DFT results

We ran r²SCAN on Sc3AsTe2 (space group C2/m) (anion: As) and found that its hydrolysis energy (forming AsH3) is -1.19 eV per H₂O.